{"compound": "BiScCsH", "space_group": "P3m1", "method": "PET-MAD-S 1.6 (machine-learned potential)", "elastic constant C44 [GPa]": 11.16, "Poisson's ratio (Hill average)": 0.264, "longitudinal speed of sound in a polycrystal [km/s]": 2.798, "transverse speed of sound in a polycrystal [km/s]": 1.584, "elastic Debye temperature [K]": 161.3}
{"compound": "Pd2VLi", "space_group": "P4/mmm", "method": "PET-OMAD-S (machine-learned potential)", "elastic constant C44 [GPa]": 72.79, "Poisson's ratio (Hill average)": 0.251, "longitudinal speed of sound in a polycrystal [km/s]": 4.601, "transverse speed of sound in a polycrystal [km/s]": 2.653, "elastic Debye temperature [K]": 369.1}
{"compound": "Co2Nb5Ta", "space_group": "I4/mmm", "method": "PET-OMat-S (machine-learned potential)", "elastic constant C44 [GPa]": 39.97, "Poisson's ratio (Hill average)": 0.396, "longitudinal speed of sound in a polycrystal [km/s]": 4.925, "transverse speed of sound in a polycrystal [km/s]": 2.047, "elastic Debye temperature [K]": 271.0}
{"compound": "InCu2Ba", "space_group": "R-3m", "method": "PET-OMat-S (machine-learned potential)", "elastic constant C44 [GPa]": 9.36, "Poisson's ratio (Hill average)": 0.347, "longitudinal speed of sound in a polycrystal [km/s]": 3.217, "transverse speed of sound in a polycrystal [km/s]": 1.556, "elastic Debye temperature [K]": 177.3}
{"compound": "InAlHgSe4", "space_group": "I-4", "method": "PET-OMAD-S (machine-learned potential)", "elastic constant C44 [GPa]": 25.19, "highest zone-centre vibration of the computed cell [cm⁻¹]": 357.1, "energy of mixing from HgIn2Se4 and HgAl2Se4 in the I-4 structure [meV/atom]": 0.654, "Poisson's ratio (Hill average)": 0.271, "longitudinal speed of sound in a polycrystal [km/s]": 3.041, "transverse speed of sound in a polycrystal [km/s]": 1.704}
{"compound": "GaIn6P2As5", "space_group": "R3m", "method": "PET-OMat-S (machine-learned potential)", "elastic constant C44 [GPa]": 24.85, "Poisson's ratio (Hill average)": 0.274, "Vickers hardness (empirical estimate) [GPa]": 4.211, "longitudinal speed of sound in a polycrystal [km/s]": 4.197, "transverse speed of sound in a polycrystal [km/s]": 2.342, "elastic Debye temperature [K]": 256.0}
{"compound": "In3Pd2Au", "space_group": "P4/mmm", "method": "PET-MAD-S 1.6 (machine-learned potential)", "elastic constant C44 [GPa]": 23.28, "Poisson's ratio (Hill average)": 0.434, "longitudinal speed of sound in a polycrystal [km/s]": 3.329, "transverse speed of sound in a polycrystal [km/s]": 1.137, "elastic Debye temperature [K]": 146.1}
{"compound": "Hg7Se3Te4", "space_group": "R3m", "method": "Stillinger-Weber (force field)", "elastic constant C44 [GPa]": 14.31, "Poisson's ratio (Hill average)": 0.345, "longitudinal speed of sound in a polycrystal [km/s]": 2.862, "transverse speed of sound in a polycrystal [km/s]": 1.392, "elastic Debye temperature [K]": 147.8}
{"compound": "Zn2Ga2YLa", "space_group": "P-3m1", "method": "PET-OMat-S (machine-learned potential)", "elastic constant C44 [GPa]": 46.92, "Poisson's ratio (Hill average)": 0.215, "longitudinal speed of sound in a polycrystal [km/s]": 4.529, "transverse speed of sound in a polycrystal [km/s]": 2.728, "elastic Debye temperature [K]": 321.0}
{"compound": "ZrRh2Ga", "space_group": "I4/mmm", "method": "PET-OMat-S (machine-learned potential)", "elastic constant C44 [GPa]": 76.69, "Poisson's ratio (Hill average)": 0.337, "longitudinal speed of sound in a polycrystal [km/s]": 5.262, "transverse speed of sound in a polycrystal [km/s]": 2.611, "elastic Debye temperature [K]": 347.4}
{"compound": "PbNiCoCd", "space_group": "F-43m", "method": "HSE06", "elastic constant C44 [GPa]": 33.12, "largest spin moment on one atom [μB]": 1.952, "Poisson's ratio (Hill average)": 0.362, "longitudinal speed of sound in a polycrystal [km/s]": 3.429, "transverse speed of sound in a polycrystal [km/s]": 1.594, "elastic Debye temperature [K]": 208.1}
{"compound": "Zn5Se2Te3", "space_group": "I-4m2", "method": "Stillinger-Weber (force field)", "elastic constant C44 [GPa]": 33.50, "Poisson's ratio (Hill average)": 0.318, "longitudinal speed of sound in a polycrystal [km/s]": 4.447, "transverse speed of sound in a polycrystal [km/s]": 2.296, "elastic Debye temperature [K]": 257.8}
{"compound": "PtCo3Sc2", "space_group": "R-3m", "method": "SevenNet-l3i5 (machine-learned potential)", "elastic constant C44 [GPa]": 40.88, "Poisson's ratio (Hill average)": 0.364, "longitudinal speed of sound in a polycrystal [km/s]": 4.958, "transverse speed of sound in a polycrystal [km/s]": 2.296, "elastic Debye temperature [K]": 313.8}
{"compound": "Mo2NbTa3", "space_group": "P4/mmm", "method": "PET-OMat-S (machine-learned potential)", "elastic constant C44 [GPa]": 36.78, "Poisson's ratio (Hill average)": 0.393, "longitudinal speed of sound in a polycrystal [km/s]": 4.500, "transverse speed of sound in a polycrystal [km/s]": 1.889, "elastic Debye temperature [K]": 245.9}
{"compound": "In3PtIr2Mg3", "space_group": "P-62m", "method": "SevenNet-l3i5 (machine-learned potential)", "elastic constant C44 [GPa]": 29.00, "Poisson's ratio (Hill average)": 0.369, "longitudinal speed of sound in a polycrystal [km/s]": 3.701, "transverse speed of sound in a polycrystal [km/s]": 1.686, "elastic Debye temperature [K]": 215.9}
{"compound": "Zn2Co3Ti", "space_group": "P4/mmm", "method": "PET-OMat-S (machine-learned potential)", "elastic constant C44 [GPa]": 94.24, "Poisson's ratio (Hill average)": 0.306, "longitudinal speed of sound in a polycrystal [km/s]": 5.598, "transverse speed of sound in a polycrystal [km/s]": 2.962, "elastic Debye temperature [K]": 427.7}